First-principles data

Task: estimate the DFT (r2SCAN) result for Sc2AuGe in P21/m.
Answer: occupation n_3d per Sc atom 1.8, mean energy of the filled scandium 3d states measured from the Fermi level -2.19 eV, occupation n_5d per Au atom 9.5, mean energy of the filled gold 5d states measured from the Fermi level -5.53 eV, occupation n_4s per Ge atom 1.5 and mean energy of the filled germanium 4s states measured from the Fermi level -8.82 eV

Q: What does r2SCAN+rVV10 give for monoclinic C₆Te₂F₁₂ in P2₁/c?
A: The occupation n_2p per C atom is 1.8, the centre of gravity of the occupied C 2p states with respect to the top of the valence band is -7.44 eV, the occupation n_5s per Te atom is 1.8, the centre of gravity of the occupied Te 5s states with respect to the top of the valence band is -9.98 eV, the occupation n_5p per Te atom is 3.6 and the centre of gravity of the occupied Te 5p states with respect to the top of the valence band is -1.72 eV.

Task: estimate the DFT (r2SCAN) result for stannite copper cadmium tin selenide in I4̄2m.
Answer: occupation n_3d per Cu atom 9.8, mean energy of the filled copper 3d states measured from the Fermi level -1.89 eV, occupation n_4d per Cd atom 10, mean energy of the filled cadmium 4d states measured from the Fermi level -9.01 eV, occupation n_5s per Sn atom 1.3 and mean energy of the filled tin 5s states measured from the Fermi level -8.57 eV

Task: estimate the DFT (r2SCAN) result for Mg2Co3P in R-3m.
Answer: occupation n_3d per Co atom 8.0, mean energy of the filled cobalt 3d states measured from the Fermi level -1.90 eV, occupation n_3p per P atom 4.0 and mean energy of the filled phosphorus 3p states measured from the Fermi level -5.30 eV

Task: estimate the DFT (r2SCAN) result for monoclinic LiSrSbS₃ in P2₁/c.
Answer: occupation n_5s per Sb atom 1.8, centre of gravity of the occupied Sb 5s states with respect to the top of the valence band -8.30 eV, occupation n_5p per Sb atom 2.5, occupation n_3p per S atom 5.0 and centre of gravity of the occupied S 3p states with respect to the top of the valence band -2.05 eV

Task: estimate the DFT (r2SCAN) result for CaPd4ZnSn2 in R-3m.
Answer: occupation n_5p per Sn atom 3.1 and mean energy of the filled tin 5p states measured from the Fermi level -3.34 eV

Task: estimate the r2SCAN+rVV10 result for orthorhombic C₉H₁₂N₄S₂ in Fdd2.
Answer: occupation n_2p per C atom 2.7, centre of gravity of the occupied C 2p states with respect to the top of the valence band -6.36 eV, occupation n_1s per H atom 0.6, centre of gravity of the occupied H 1s states with respect to the top of the valence band -6.82 eV, occupation n_2p per N atom 3.1 and centre of gravity of the occupied N 2p states with respect to the top of the valence band -6.81 eV

Task: estimate the DFT (r2SCAN) result for cubic Mg₃Al₂ in P4₁32.
Answer: occupation n_3p per Al atom 3.0 and mean energy of the filled aluminum 3p states measured from the Fermi level -3.37 eV

Task: estimate the r2SCAN+rVV10 result for triclinic BaAg₂SbCl₈ in P1̄.
Answer: occupation n_5p per Sb atom 2.0, occupation n_3p per Cl atom 5.5 and mean energy of the filled chlorine 3p states measured from the Fermi level -2.83 eV

Task: estimate the r2SCAN+U result for Sr2FeHfO6 in Fm-3m.
Answer: occupation n_3d per Fe atom 5.6, mean energy of the filled iron 3d states measured from the Fermi level -6.07 eV, occupation n_5d per Hf atom 1.9, mean energy of the filled hafnium 5d states measured from the Fermi level -3.70 eV, occupation n_2p per O atom 5.1 and mean energy of the filled oxygen 2p states measured from the Fermi level -2.68 eV

Task: estimate the DFT (r2SCAN) result for orthorhombic La₃In₃Al₂ in Cmcm.
Answer: occupation n_5p per In atom 2.1, mean energy of the filled indium 5p states measured from the Fermi level -2.17 eV, occupation n_3p per Al atom 2.1 and mean energy of the filled aluminum 3p states measured from the Fermi level -2.53 eV

Task: estimate the DFT (r2SCAN) result for tetragonal nickel monoboride in I4₁/amd.
Answer: occupation n_3d per Ni atom 8.7, mean energy of the filled nickel 3d states measured from the Fermi level -2.87 eV, occupation n_2p per B atom 2.7 and mean energy of the filled boron 2p states measured from the Fermi level -5.80 eV